Calculated properties

Calculations on Re2CoSn3 (Cmmm, orthorhombic) (on the lattice of Mn2CoSn3) with DFT (r2SCAN) yield a net spin moment of 0.35 μB/atom.